DFT results

compound & symmetry & case & method & remark & result \\
\hline
TiB2 & P6/mmm & La migration by the vacancy mechanism, on Ti's site, paired with a vacancy of Ti & PBEsol on r²SCAN geometries & not checked against measurements; activation energies built on it missed their lab check & migration energy in the (001) plane 5.95 eV; upper bound on the barrier to 3D long-range migration, E$_m$ 8.38 eV; energy of the highest solute–vacancy exchange transition state above the lowest-energy solute–vacancy pair 2.33 eV \\
diffusion of the Al self-interstitial along the coincidence interface of NiAl(110) with N-terminated wurtzite AlN(000-1) & - & matched at 8:11 surface cells, rotated by 12.4°, AlN strained by 3.7% and -2.7% & r²SCAN & this method missed its lab check; an idealized interface; the defect's lowest form includes an antisite, and might come apart; may depend on the cell's width & ΔE$_m$ ([1$\bar{1}$0]) 1.93 eV \\
diffusion of the pair of substitutional Si and a vacancy on Cu sites along the Σ5 (310)[001] symmetric tilt grain boundary in θ-CuAl2 & - & - & r²SCAN & not checked against measurements; the defect's lowest form includes an antisite, and might come apart; a path might leave an antisite behind; a lower path may exist & ΔE$_m$ ([001]) 1.33 eV; ΔE$_m$ ([1$\bar{3}$0]) 2.47 eV; lowest activation energy for migration along the boundary minus that in the bulk 0.27 eV; migration barrier in the easiest direction minus the bulk's, plus the segregation energy -0.22 eV \\
V2N & P-31m & Rh migration by the interstitial mechanism & optB86b-vdW on r²SCAN geometries & not checked against measurements & migration energy in the (001) plane 1.98 eV; migration barrier in all three dimensions 2.90 eV; solution energy at the highest saddle point, relative to bulk Rh 6.27 eV \\